Calculated properties

[PET-OMAD-S (machine-learned potential)] NbAlN [P4/nmm]: formation energy = -0.70 eV per atom
[PET-MAD-S 1.6 (machine-learned potential)] SrMgS2 [P4/mmm]: formation energy = -1.91 eV per atom
[GGA-PBEsol] TaWGe4 [Cmmm]: formation energy = -0.17 eV per atom
[r²SCAN] monoclinic La2YLuO6 [Pm, no. 6] (remark: doubtful: it includes the strain energy of another functional's geometry): formation energy = -3.80 eV per atom
[GGA-PBE] tetragonal La2TiFeO6 [P4/mmm, no. 123]: formation energy = -2.79 eV per atom
[GGA-PBEsol] orthorhombic Mg4S2SeTe [Cmmm, no. 65]: formation energy = -1.19 eV per atom
[GGA-PBEsol] CrTeO6 [P4/mbm]: formation energy = -1.06 eV per atom
[r²SCAN] tetragonal Zn4SeTe3 [I-42m, no. 121]: formation energy = -0.63 eV per atom
[RPBE] cubic AgAl5S8 [F-43m, no. 216]: formation energy = -1.00 eV per atom
[SevenNet-l3i5 (machine-learned potential)] cubic AuCuPtSn [F-43m, no. 216]: formation energy = -0.13 eV per atom
[GGA-PBE] orthorhombic HfMo3O8 [Immm, no. 71]: formation energy = -2.16 eV per atom
[PBE+U] monoclinic NaCoW2O8 [P2/c, no. 13]: formation energy = -2.00 eV per atom
[r²SCAN] tetragonal scandium orthotantalate (ScTaO4) [P-4m2, no. 115]: formation energy = -3.34 eV per atom
[PW91] orthorhombic Ag5CuSn2 [Pmm2, no. 25]: formation energy = 0.03 eV per atom
[LDA] hexagonal CaZnGeSb2 [P-6m2, no. 187]: formation energy = -0.19 eV per atom
[GGA-PBEsol] trigonal Cd5PbSe6 [P-3m1, no. 164]: formation energy = -0.48 eV per atom
[PBE+U] rhombohedral Li2Fe3AsO8 [R-3m, no. 166]: formation energy = -1.88 eV per atom
[WC] monoclinic SnWO5 [Cm, no. 8] (remark: doubtful: it includes the strain energy of another functional's geometry): formation energy = -1.82 eV per atom
[PET-OMat-S (machine-learned potential)] cubic W2CoSi [F-43m, no. 216]: formation energy = 0.12 eV per atom
[rev-vdW-DF2] Ga8Te2Se3S3 [Cm]: formation energy = -0.54 eV per atom
[rev-vdW-DF2] orthorhombic InGa7N8 [Cmm2, no. 35]: formation energy = -0.27 eV per atom
[r²SCAN] monoclinic GaB2N2Sb [Cm, no. 8] (remark: doubtful: it includes the strain energy of another functional's geometry): formation energy = -0.19 eV per atom
[GGA-PBE] cubic Co3Te4 [Fd-3m, no. 227]: formation energy = -0.13 eV per atom
[GGA-PBEsol] trigonal TaZr2Si3C6 [P3m1, no. 156]: formation energy = -0.04 eV per atom
[GGA-PBEsol] orthorhombic CsRbFe4As4 [Cmmm, no. 65] (remark: doubtful: it includes the strain energy of another functional's geometry): formation energy = -0.29 eV per atom
[r²SCAN] YScIn2N4 [R-3m]: formation energy = -0.98 eV per atom
[GGA-PBEsol] cubic Ti3AlC [Pm-3m, no. 221]: formation energy = -0.64 eV per atom
[GGA-PBEsol] tetragonal LiPbN [P4_2/mmc, no. 131]: formation energy = 0.16 eV per atom
[GGA-PBEsol] trigonal Pb5C4Ge [P3m1, no. 156]: formation energy = 1.31 eV per atom
[GGA-PBEsol] monoclinic Ti5Cr2N7 [C2/m, no. 12], C2/m order with 48% unlike pairs: formation energy = -1.56 eV per atom
[LDA] orthorhombic KInOSe [Pmm2, no. 25]: formation energy = -1.22 eV per atom
[SevenNet-l3i5 (machine-learned potential)] TiMoSe4 [P-6m2] (remark: doubtful: it includes the strain energy of another functional's geometry): formation energy = -0.85 eV per atom